Calculated properties

| Crystal | System | Method | Near-Fermi-level density of states (DOS, window half-width ≈ 0.4 eV) [states/eV per atom] |
|---|---|---|---|
| chromium gallium carbide MAX phase | Cu_Ga defect, 1 in 8 | HSE06 hybrid DFT | 0.345 |